Calculations on the (010) facet of Ca2ZnNAs (P2_1/m, no. 11) (7.6 Å thin film) with HSE06 hybrid DFT yield a calculated minimum direct energy gap of 1.679 eV.
Calculations on the (0001) facet of CoAl3 (P6_3/mmc, no. 194) (15.0 Å thin film) with DFT-LDA yield a density of electronic states g(E) within roughly 0.2 eV on either side of the Fermi level of 0.505 states/eV per atom.
Calculations on MoPd9Ag2 (P4/mmm, no. 123) with r2SCAN+SOC yield a density of electronic states g(E) within roughly 0.4 eV on either side of the Fermi level of 0.912 states/eV per atom.
With HSE06 hybrid DFT, we obtain for TaAs (I41md) a calculated HOMO-LUMO gap of 0.000 eV.
With PET-OMAD-S+D3(BJ) (machine-learned potential), we obtain for the (0001) facet of hexagonal YH3O3 (8.7 Å thin film) a surface energy σ of 1.0 J/m².
With HSE06 hybrid DFT, we obtain for Ge substituting for As in Li3YAs2 (C2/m, no. 12) (1 of 8 replaced) a calculated maximum gap around the Fermi energy of 0.316 eV and a calculated HOMO-LUMO gap of 0.000 eV.
Calculations on In2CrMnO6 (P1, no. 1) with r2SCAN+rVV10 yield a largest atomic spin magnetic moment of 3.500 Bohr magnetons.
With optPBE-vdW, we obtain for the (100) facet of SrMgGe (Pnma, no. 62) (7.8 Å thin film) (remark: doubtful: it includes the strain energy of another functional's geometry) a surface energy σ of 1.0 J/m².